First-principles data

| Crystal | Symmetry | System | Theory | Remark | E<sub>surf</sub> [J/m2] |
|---|---|---|---|---|---|
| TaW<sub>5</sub>Mo | Fmm2 | (010) slab, 11.2 Å film | EAM (force field) | - | 2.41 |
| MgTi2Pt2 | P4/mbm | (101) surface, 9.6 Å film | r2SCAN meta-GGA | doubtful: the cells may differ in a second way, such as a distortion that only some of them made, so their differences needn't come from the stated change | 1.77 |
| Ba<sub>3</sub>Ag<sub>2</sub>Sn<sub>2</sub> | C2/m | (010) slab, 9.9 Å film | r2SCAN+SOC | doubtful: it includes the strain energy of another functional's geometry | 0.63 |
| Ta<sub>2</sub>RuN<sub>3</sub> | P-62m | (10-10) slab, 13.3 Å film | PET-OMAD-S (machine-learned potential) | - | 3.14 |
| Pb<sub>3</sub>Sn<sub>3</sub>SeTe<sub>5</sub> | P2/m | (110) slab, 11.6 Å film | MS2 | doubtful: it includes the strain energy of another functional's geometry | 0.38 |
| Y<sub>5</sub>AgIn<sub>4</sub> | P4/mmm | (101) slab, 10.5 Å film | BLYP | doubtful: it includes the strain energy of another functional's geometry | 0.94 |
| BaCuGa<sub>2</sub> | Cmcm | (001) slab, 10.6 Å film | r2SCAN meta-GGA | - | 0.87 |
| Fe<sub>5</sub>PtPdNi<sub>3</sub> | Amm2 | (010) slab, 5.4 Å film | EAM (force field) | - | 1.91 |
| CaPtGa<sub>2</sub> | Cmcm | (001) slab, 13.8 Å film | r2SCAN meta-GGA | - | 1.15 |
| HfRuPtSi<sub>2</sub> | I-4m2 | (100) slab, 5.9 Å film | PET-OMat-S (machine-learned potential) | - | 2.00 |
| La<sub>3</sub>Pd | Pnma | (100) slab, 10.8 Å film | SevenNet-l3i5 (machine-learned potential) | - | 0.52 |
| Y<sub>3</sub>Al | Pm-3m | (111) slab, 10.9 Å film | LDA (VWN) | doubtful: it includes the strain energy of another functional's geometry | 1.18 |
| FeNiSe<sub>4</sub> | P2<sub>1</sub>/c | (001) slab, 11.5 Å film | r2SCAN meta-GGA | doubtful: it includes the strain energy of another functional's geometry | 0.51 |
| TaMo<sub>2</sub> | P4/mmm | (110) slab, 4.5 Å film | r2SCAN+SOC | - | 2.99 |
| D022 niobium trialuminide | I4/mmm | (100) slab, 9.6 Å film | SevenNet-0 (machine-learned potential) | - | 1.52 |
| Mo2Sb3 | C2/m | (100) surface, 5.9 Å film | r2SCAN meta-GGA | - | 0.58 |